According to PBEsol, In2Cu2PtCoZr2 [No. 115] (in the unit cell of Zr2CoPtCu2Al2) has a density of states within about 0.2 eV of the Fermi level of 0.643 states/eV per atom, a shear modulus (Hill average) of 61.47 GPa, a Young's modulus (Hill average) of 168.9 GPa, an elastic constant C11 of 328.4 GPa, an elastic constant C12 of 129.1 GPa and an elastic constant C13 of 206.2 GPa. At the r2SCAN level, ZnNi2Ti3 [No. 123] ([001]–[110] shear strain: +0.75%) shows a density of states within about 0.2 eV of the Fermi level of 1.252 states/eV per atom, an energy relative to the unstrained cell of 0.135 meV/atom and a shear stress of 0.406 GPa. At the r2SCAN level, Sc2SbO2 [No. 139] shows a density of states within about 0.2 eV of the Fermi level of 0.116 states/eV per atom. According to LDA, BiYLa2Te2 [No. 44] (-2.4% strain applied along the [001] axis) has a density of states within about 0.2 eV of the Fermi level of 0.511 states/eV per atom. At the LDA level, AgCaSb [No. 187] shows a density of states within about 0.2 eV of the Fermi level of 0.187 states/eV per atom. According to r2SCAN+D3(BJ), Bi2Tl [No. 191] has a density of states within about 0.2 eV of the Fermi level of 0.456 states/eV per atom and a mean Fermi velocity of 10.84 10⁵ m/s. At the rSCAN level, WMoCo [P3m1] shows a density of states within about 0.2 eV of the Fermi level of 0.710 states/eV per atom, a mean Fermi velocity of 4.855 10⁵ m/s, a spin polarisation near the Fermi level of 2.23 % and a largest spin moment on one atom of 1.655 μB. At the PBEsol+SOC level, ZrPt6Cu [P4/mmm] (at 8 GPa) shows a density of states within about 0.2 eV of the Fermi level of 0.840 states/eV per atom. At the HSE03 level, Zn2CuPdEu4 [No. 187] (remark: doubtful) shows a density of states within about 0.2 eV of the Fermi level of 0.666 states/eV per atom. At the r2SCAN+rVV10 level, SnWSSe3 [No. 8] shows a density of states within about 0.2 eV of the Fermi level of 0.255 states/eV per atom. At the r2SCAN level, Ga4NP2As [No. 25] shows a density of states within about 0.2 eV of the Fermi level of 0.014 states/eV per atom. According to LDA, CoScC2 [No. 129] has a density of states within about 0.2 eV of the Fermi level of 0.179 states/eV per atom. At the MS-PBEl level, SnHfSe2Te2 [No. 8] (in the unit cell of HfTiSe2Te2) shows a density of states within about 0.2 eV of the Fermi level of 0.221 states/eV per atom. At the rev-vdW-DF2 level, CrPTe3 [No. 12] (-2% isotropic strain within the (001) plane) shows a density of states within about 0.2 eV of the Fermi level of 0.363 states/eV per atom, a spin polarisation near the Fermi level of -3.63 %, a largest spin moment on one atom of 2.792 μB, an energy relative to the unstrained cell of 6.734 meV/atom and a mean in-plane stress, positive in tension of -2.053 GPa. According to rMS-RPBEl, ordered W0.5Mo0.5Ni [No. 123] (in the unit cell of WMoRu2) has a density of states within about 0.2 eV of the Fermi level of 1.079 states/eV per atom and a mean Fermi velocity of 3.307 10⁵ m/s. According to rev-vdW-DF2, Al3AuIn3Ge2 [No. 189] (-2.4% isotropic strain within the (10-10) plane) has a density of states within about 0.2 eV of the Fermi level of 0.356 states/eV per atom.